- MgV3O4F4 (Pm): HSE06 theoretical largest spacing between adjacent energy levels near the Fermi level 0.955 eV, theoretical E_LUMO − E_HOMO 0.955 eV, largest local magnetic moment (spin contribution) 1.840 μ_B
- Co2AlSi, (110)-cut slab, slab thickness of about 8 Å, indexed in the ordered cell, Al atoms nearest the surface replaced with In: vdW-DF-C09 (remark: doubtful: the smearing may have much effect on the result) electron spin polarization in an energy window around E_F -6.39 %, largest local magnetic moment (spin contribution) 0.210 μ_B
- In3Ga2As4Sb (Cm), (0 1 0) slab, 8.5 Å thick layer: HSE06 nearest-neighbor distance averaged over all atoms 2.528 angstrom, z_max − z_min of the slab's atomic positions 7.174 angstrom, closest atom–atom distance 2.431 angstrom
- In2Ga4PSb5 (P3m1), Sn-for-Sb substitution (site 2 of 5), Sn doping level: 5%: r2SCAN cell parameter a 4.335 angstrom, unit cell dimension c 21.68 angstrom, average distance from the dopant site to its 4 nearest neighbors 2.611 angstrom, relative variation of the volume per atom -0.200 %